Simulation summary

Compound, Symmetry, Functional, Density of states within about 0.4 eV of the Fermi level [states/eV per atom]
Ag3In2Sn, P4/mmm, DFT-r2SCAN, 0.323
Au4Cd3Zn, R-3m, WC, 0.306